Ge3Te4 in C2/m was studied in HSE03, where its density of states N(E) averaged over approximately EF ± 0.4 eV equals 0.372 states/eV per atom. The (110) surface of Rb2NaNiF6 in Fm-3m (11.8 Å film) was studied in PBEsol, where its net magnetization equals 0.1 μ_B/atom. Within TASK, substitutional C on the O site (site 2 of 8) in BiTaO4 (bismuth orthotantalate) in P-1 (6.25% C doping) is found to have a net spin magnetic moment per cell of 1.995 μB and a maximum site-projected spin moment of 0.810 μB. The (0 0 1) surface of CoPSe (cobalt phosphoselenide) in P213 (slab thickness = 5.5 Å) was studied in PBEsol, where its computed band gap Eg equals 0.0 eV. Within PET-OMAD-S (machine-learned potential), WS2O in P4/mmm is found to have a VRH shear modulus G of 62.42 GPa, a Young's modulus E in the Hill approximation of 162.4 GPa, a Hill-averaged Poisson ratio of 0.300, a longitudinal wave velocity of the polycrystalline aggregate of 6.417 km/s, a transverse elastic wave velocity in the polycrystal of 3.427 km/s and a Debye temperature derived from elastic moduli of 415.6 K. A neutral Ga antisite on the Cu site (4-fold site) in Ca2Cu3ZnGa4 in P-4m2 (30-atom cell, μi = μi(pure element)) was studied in r²SCAN+D3(BJ) (remark: doubtful: it includes the strain energy of another functional's geometry), where its energy of formation equals -0.6 eV. Within r2SCAN, Ru3Pt2CuAl2 in P4/mmm is found to have a cell length a of 2.816 Å, a c-axis length of 13.90 Å, a density of 12.22 g/cm^3, an average distance from each atom to its closest neighbor of 2.607 Å and an avg. distance from Cu to its 12 NNs of 2.652 Å. Within SevenNet-0 (machine-learned potential), Zn2ZrTi2SnO10 in Cm is found to have a cell volume per atom of 13 Å^3/atom. Within r²SCAN+rVV10, a neutral Cd self-interstitial in Cd6S5Se in Pmmm (supercell size: 24 atoms) is found to have a computed width of the largest electronic gap close to EF of 0.401 eV and a computed energy separation between the highest filled and lowest empty states of 0.000 eV. a BaVRuO6(11-20) slab in P312 (slab thickness = 7.7 Å) was studied in PBEsol (remark: not the ground state), where its electron affinity (EA) equals 5.0 eV. Within r2SCAN, a neutral Ni-site vacancy in NiPS in Pca21 (supercell size: 24 atoms) is found to have a mean radial shift ⟨Δr⟩ of the defect's first neighbours (negative if inward) of 0.018 Å and a maximum host-atom displacement of 0.074 Å. Within r²SCAN+D3(BJ), Ta2Ti3Nb4 in Fmmm is found to have a density of states N(E) averaged over approximately EF ± 0.4 eV of 1.500 states/eV per atom. a BaIrGaO6(11-20) slab in P312 (slab thickness = 5.2 Å) was studied in LDA, where its computed band gap Eg equals 0.8 eV. EuHBr (europium hydride bromide) in P4/nmm was studied in MS1, where its maximum site-projected spin moment equals 6.641 μB. Within optPBE-vdW, the (110) surface of Co8Si in I4/mmm (20.8 Å film) is found to have a work function φ of 4.9 eV. Within DD-r²SCANH, substitutional Si on the Ge site in Sr3HfGe2O9 in P-3m1 (substitution level 1/6) is found to have a computed width of the largest electronic gap close to EF of 5.640 eV and a computed energy separation between the highest filled and lowest empty states of 5.640 eV. a Sc4SnC2Se(11-20) slab in P-6m2 (slab thickness = 8.5 Å) was studied in PBEsol, where its E_surf equals 1.6 J/m2. Substitutional Ni on the B site in Ca2BN2F in Pnma (substitution level 1/8) was studied in r2SCAN, where its substitution energy equals 5.0 eV. A freestanding sheet of InGaSeTe in P3m1 (3 layers thick) was studied in r²SCAN+D3(BJ)-ATM (remark: doubtful), where its electron affinity (EA) equals 5.2 eV. KNiAu3C6N6 in P312 was studied in r2SCAN, where its maximum site-projected spin moment equals 1.702 μB. MoSn4S10 in C2/m was studied in HSE06 (remark: doubtful: it includes the strain energy of another functional's geometry), where its formation energy per atom equals -0.4 eV per atom. MnCoPt2Ni2 in P2/m was studied in r2SCAN, where its net magnetization equals 1.3 μ_B/atom. Within SCAN+rVV10, the (0 1 0) surface of MgTe (magnesium telluride) in Pmmn (slab thickness = 21.0 Å) is found to have a VBM depth below vacuum of 6.0 eV. Within HSE06+D3, a freestanding sheet of lizardite (Mg3H4Si2O9) in P31m (2 layers thick) (remark: doubtful) is found to have an electron affinity (EA) of 0.6 eV.